- Mg₄NbRh₅ intermetallic (space group P4/mmm, no. 123), (110) slab, 8.8 Å thick: HSE12 vacuum work function 4.37 eV
- HfPdIn (space group P-62m), (10-10) surface, 13.1 Å film: DFT-LDA vacuum work function 4.14 eV
- Ca₅Pd₄Ag intermetallic (space group P4/mmm, no. 123), (110) slab, 5.0 Å thick: HSE06 hybrid DFT (remark: doubtful) vacuum work function 2.75 eV
- Pd2NiGe4 (space group R-3m), (11-20) surface, 3.9 Å film: HSE12s vacuum work function 4.81 eV
- Nb3WMo2, (010) film, about 8 Å thick ({100} on the underlying tetragonal axes), with Cu for the outermost Mo: r2SCAN meta-GGA vacuum work function 3.71 eV
- InSn intermetallic (space group P6̄m2, no. 187), (112̄0) slab, 19.4 Å thick: rVV10 (remark: doubtful: the cells may differ in a second way, such as a distortion that only some of them made, so their differences needn't come from the stated change) vacuum work function 4.12 eV
- Mg₂Pd₃Sn₃ intermetallic (space group P6₃/mcm, no. 193), (112̄0) slab, 7.9 Å thick: HSE06 hybrid DFT vacuum work function 4.64 eV
- scandium sulfide (Sc₃S₂) (space group R3̄c, no. 167), (0001) slab, 11.7 Å thick: DFT (PBEsol) vacuum work function 4.09 eV
- MnAuZn₂ intermetallic (space group I4̄m2, no. 119), (100) slab, 6.0 Å thick: r2SCAN meta-GGA vacuum work function 4.30 eV
- TaRh₄Al₅ intermetallic (space group P4/mmm, no. 123), (110) slab, 4.2 Å thick: r2SCAN+SOC vacuum work function 4.59 eV
- Co₃PtPd₂ intermetallic (space group C2/m, no. 12), (100) slab, 16.4 Å thick: HSE12s vacuum work function 4.32 eV
- HfPo (space group P6₃/mmc, no. 194), (112̄0) slab, 9.3 Å thick: HSE06 hybrid DFT vacuum work function 3.61 eV
- V5W4Cr (space group P4/mmm), (110) surface, 8.5 Å film: DFT (PBEsol) vacuum work function 4.87 eV
- Co₅CuGa₄ intermetallic (space group P4/mmm, no. 123), (110) slab, 6.0 Å thick: HSE12s (remark: doubtful) vacuum work function 4.22 eV
- nickel copper antimonide (Ni₂CuSb) (space group Fm3̄m, no. 225), (110) slab, 8.3 Å thick: HSE12s+SOC vacuum work function 4.73 eV
- YAg₈ intermetallic (space group I4/mmm, no. 139), (110) slab, 6.2 Å thick: r2SCAN meta-GGA vacuum work function 4.23 eV
- CrRu₂ intermetallic (space group C2/m, no. 12), (100) slab, 13.9 Å thick: r2SCAN meta-GGA vacuum work function 4.41 eV
- calcium lanthanum selenide (CaLaSe₂) (space group I4₁/amd, no. 141), (001) slab, 14.8 Å thick: r2SCAN+SOC vacuum work function 2.18 eV
- VFeGa intermetallic, (110)-oriented slab, about 10 Å thick, with indium in place of the outermost gallium: vdW-DF2 vacuum work function 4.59 eV
- MgTaRuIr intermetallic (space group F4̄3m, no. 216), (110) slab, 15.4 Å thick: r2SCAN meta-GGA vacuum work function 4.48 eV
- Ca2MgAu (space group P4/mmm), (110) surface, 10.2 Å film: r2SCAN meta-GGA vacuum work function 2.80 eV
- Ag2H2F5 (space group Immm), (010) surface, 9.6 Å film: r2SCAN meta-GGA vacuum work function 7.31 eV
- GeIn₂Te₆ (space group C2/c, no. 15), (010) slab, 13.4 Å thick: vdW-DF2 vacuum work function 5.02 eV
- Sr₂Ga₃ intermetallic (space group Cmcm, no. 63), (001) slab, 10.8 Å thick: DFT (PBEsol) vacuum work function 3.27 eV